At the r2SCAN level, tetragonal Bi2AgPd5 in I4/mmm shows a reflectance at a wavelength of 450 nm of 58 %, a reflectance at a wavelength of 550 nm of 61 %, a reflectance at a wavelength of 633 nm of 62 % and a reflectance at a wavelength of 650 nm of 62 %.

At the r2SCAN level, tetragonal Au3AgBa2As4 in P-4m2 shows a reflectance at a wavelength of 450 nm of 40 %, a reflectance at a wavelength of 550 nm of 40 %, a reflectance at a wavelength of 633 nm of 39 % and a reflectance at a wavelength of 650 nm of 39 %.

According to r2SCAN+rVV10, Ba2Cd in I4/mmm has a reflectance at a wavelength of 450 nm of 46 %, a reflectance at a wavelength of 550 nm of 55 %, a reflectance at a wavelength of 633 nm of 59 % and a reflectance at a wavelength of 650 nm of 61 %.

At the r2SCAN+rVV10 level, monoclinic SnLa4AsSe2 in P2/m shows a reflectance at a wavelength of 450 nm of 33 %, a reflectance at a wavelength of 550 nm of 30 %, a reflectance at a wavelength of 633 nm of 30 % and a reflectance at a wavelength of 650 nm of 30 %.

According to r2SCAN+rVV10, rhombohedral Ta4CsS8 in R-3m has a reflectance at a wavelength of 450 nm of 12 %, a reflectance at a wavelength of 550 nm of 36 %, a reflectance at a wavelength of 633 nm of 46 % and a reflectance at a wavelength of 650 nm of 47 %.

At the r2SCAN level, LaNiRhGaP in P4/nmm shows a reflectance at a wavelength of 450 nm of 41 %, a reflectance at a wavelength of 550 nm of 45 %, a reflectance at a wavelength of 633 nm of 51 % and a reflectance at a wavelength of 650 nm of 52 %.

At the r2SCAN level, HfCo4Ni in F-43m shows a reflectance at a wavelength of 450 nm of 60 %, a reflectance at a wavelength of 550 nm of 57 %, a reflectance at a wavelength of 633 nm of 58 % and a reflectance at a wavelength of 650 nm of 58 %.

According to r2SCAN, tetragonal RuNiYB2 in I-4m2 has a reflectance at a wavelength of 450 nm of 45 %, a reflectance at a wavelength of 550 nm of 51 %, a reflectance at a wavelength of 633 nm of 51 % and a reflectance at a wavelength of 650 nm of 50 %.

At the r2SCAN level, rhombohedral ordered La2ZnGa0.5Al0.5 in R-3m shows a reflectance at a wavelength of 450 nm of 63 %, a reflectance at a wavelength of 550 nm of 61 %, a reflectance at a wavelength of 633 nm of 59 % and a reflectance at a wavelength of 650 nm of 59 %.

According to r2SCAN, monoclinic ZnZr2As in P21/m has a reflectance at a wavelength of 450 nm of 44 %, a reflectance at a wavelength of 550 nm of 45 %, a reflectance at a wavelength of 633 nm of 47 % and a reflectance at a wavelength of 650 nm of 47 %.

According to r2SCAN, rhombohedral TaHf4Sc3N8 in R-3m has a reflectance at a wavelength of 450 nm of 50 %, a reflectance at a wavelength of 550 nm of 86 %, a reflectance at a wavelength of 633 nm of 91 % and a reflectance at a wavelength of 650 nm of 91 %.

According to r2SCAN+rVV10, rhombohedral Zn2LaCa2Ge2 in R-3m has a reflectance at a wavelength of 450 nm of 42 %, a reflectance at a wavelength of 550 nm of 47 %, a reflectance at a wavelength of 633 nm of 49 % and a reflectance at a wavelength of 650 nm of 50 %.